We ran PBEsol on HSE06 geometries on In on Zn's site next to a vacancy of Zn in wurtzite ZnO in P63mc (charge 0, spin 1/2, about C1 symmetry, nucleus: Zn with 4 O at 1.92 to 2.01 Å, 2.01 Å from the atom with the most spin) (remark: the isotropic part lacks core polarization) and found that its isotropic hyperfine coupling constant of ⁶⁷Zn is -12.9 MHz and its ⁶⁷Zn anisotropic hyperfine constant b (A∥ = a + 2b) is 2.63 MHz.